Simulation summary

Formula  Space group  System  Method  Remark  Result
Si–Ge bond oxidation in SiH(SiH$_{3}$)$_{2}$-GeH$_{3}$ (SiGe cluster model) by aqueous H$_{2}$O$_{2}$  -  explicit solvation by 3 extra waters, 1 molar etchant, oxidation in more than one elementary step  PBE0-D3(BJ)/SMD//B3LYP-D4  this method missed its lab check; in ωB97M-V/SMD it lies below a neighboring minimum, so is no barrier from that side  Gibbs energy change at 25 °C on going from the separated reactants to transition state 1 (Si-O formation accompanied by 2 H transfers) 96.1 kJ/mol
gaseous Sn(allyl)2⁻  -  doublet, rearranged, anion of: bis(allyl)tin  ωB97X-D3(BJ)  -  minimum internuclear distance r$_{min}$(Sn–C) 2.263 Å
bixbyite In2O3  Ia-3  Ge on In's site, in its lowest form at each charge  HSE06  not checked against measurements  lowest eigenvalue of the elastic dipole tensor in charge state +1, with the Fermi level at the VBM (positive for lattice expansion) -12.6 eV; elastic dipole P$_{mid}$ (intermediate eigenvalue, positive for outward expansion of the crystal), charge +1, E$_{F}$ = VBM -12.6 eV; highest elastic dipole principal value for the defect with charge +1, Fermi level at the top of the valence band (expansion positive) -8.1 eV
bare Si(100), with buckled dimers (p(2×2))  -  C atom (in C4H10AlO; bonded to H, O and 2 C) of reacted AlMe2(OiPr) (split into C4H10AlO (on Si) and CH3 (on Si)), coverage 0.85 per nm²  PBEsol ΔSCF on r2SCAN+rVV10 geometries  not checked against measurements; other products may be lower; less sure, as electrons probably drifted into a level that the hole pulls down  chemical shift of the C 1s binding energy against C with H, O and 2 C neighbours in a free dimethylaluminium isopropoxide (DMAI) molecule 0.19 eV
bare Mo(110)  -  inhibitor layer of butanal (bound by butanal → C4H7O* + ½ H2), 1.54 nm² cell  r2SCAN+rVV10  this method missed its lab check on layers' densities and losses  reaction energy per added molecule from 4.6 to 5.2 per nm² -1.01 eV; reaction energy per added molecule from 5.2 to 5.9 per nm² -0.49 eV; reaction energy per added molecule from 5.9 to 6.5 per nm² 0.23 eV
an isolated pair of neutral K and Mn atoms  -  lowest electronic state found, relative to the separate atoms  scalar-relativistic CCSD(T)  not checked against measurements  two-body interaction energy at 0.2 Å separation 9065.8 eV; two-body interaction energy at 0.25 Å separation 5673.1 eV; two-body interaction energy at 0.3 Å separation 3706.1 eV; two-body interaction energy at 0.35 Å separation 2493.7 eV; two-body interaction energy at 0.4 Å separation 1733.0 eV; two-body interaction energy at 0.45 Å separation 1248.2 eV
reactant complex of the gas-phase insertion Pt(CH3)2(cod) + SiCl2 → Pt(SiCl2CH3)(CH3)(cod)  -  singlet; cod: 1,5-cyclooctadiene  ωB97X-D3(BJ)  -  scissile Pt–C bond distance 2.06 Å; Mayer bond index of the Pt-C bond that the reaction cleaves 0.94; Pt–Si distance (bond formed in the reaction) 2.67 Å; Mayer bond order of the Pt–Si bond formed in the reaction 0.47; Si–C distance (bond formed in the reaction) 3.03 Å; Mayer bond order of the Si–C bond formed in the reaction 0.05
polar orthorhombic (Pca21) Hf0.5Zr0.5O2 with Ti on 12.5% of the cation sites  -  stress-free, one quasi-random Hf14Zr14Ti4O64 cell, single domain, axis 1 the long one and 3 along the polarization as counted from fluorite  HSE06  not checked against measurements; uncertain, as one strain is very soft; functionals disagree widely  piezoelectric modulus d$_{33}$ -7.6 pm/V
m-ZrO$_{2}$  -  complex formed by substitutional C on the O site and substitutional C on the O site, ground-state configuration in each charge state  r2SCAN  not checked against measurements  Ω$_{rel}$ at q = 0 9.2 Å^3; formation energy sensitivity to equibiaxial tensile strain in the (001) plane for the defect with charge 0, ∂E$_{form}$/∂ε -51 meV/%; strain derivative of the defect formation energy under uniaxial tension along [100], charge state 0 8 meV/%
amorphous In-Ga-Zn oxide (In:Ga:Zn = 3:1:2)  -  O atom (bonded to 2 In, 1 Ga and 1 Zn; 2.73 Å from the defect) at interstitial H (charge +1; as a hydroxyl; nearest metals Zn at 2.3 Å, Ga at 2.4 Å, Zn at 2.7 Å, In at 2.8 Å and Ga at 2.9 Å)  HSE06 on r2SCAN geometries  such values missed their lab check; a learned potential made the glass  ¹⁷O quadrupole coupling constant (C_Q) 3.56 MHz
isolated neutral Nb–Lu atom pair  -  head-on approach along the lowest potential curve found, at the stated c.m. energy  scalar-relativistic ωB97M-V  not checked against measurements  closest-approach distance at 1 eV 1.921 Å; closest-approach distance at 3 eV 1.808 Å; closest-approach distance at 10 eV 1.619 Å; closest-approach distance at 30 eV 1.412 Å; closest-approach distance at 100 eV 1.156 Å; closest-approach distance at 300 eV 0.930 Å
interstitial H near the a-SiO$_{2}$/a-InGaZnO$_{4}$ interface in structure model 2  -  site in a-SiO$_{2}$ at 0.9 Å from interface no. 2, bound to 1 O in the +1 state and to 1 Zn in the -1 state  HSE06  one site in one model  net spin polarization N↑ − N↓ in charge state -1 0.00 Bohr magnetons; nearest-neighbor distance of the H atom, to Zn, charge state -1 1.553 Å; IAO charge of the H atom, charge state -1 -0.52 e